Compound	Symmetry	System	Functional	Result
wurtzite GaN	P63mc	Fe on Ga's site next to Zn on Ga's site, charge 0, spin 2, about C1 symmetry	HSE06	spin population summed over all Fe atoms 3.84 electrons; spin population summed over all Ga atoms 0.12 electrons; spin population summed over all N atoms 0.05 electrons; spin population summed over all Zn atoms -0.01 electrons
beta-Ga₂O₃	-	complex formed by an iron substitutional on gallium and a lithium substitutional on gallium (Fe_Ga–Li_Ga), -2 charge state, spin-5/2, at Ga sites with 6 and 6 O neighbors at average distances of 2.00 and 2.00 Å respectively, near-C1 symmetry	HSE06	spin population summed over all Fe atoms 4.28 electrons; spin population summed over all Ga atoms 0.04 electrons; spin population summed over all Li atoms 0.00 electrons; spin population summed over all O atoms 0.68 electrons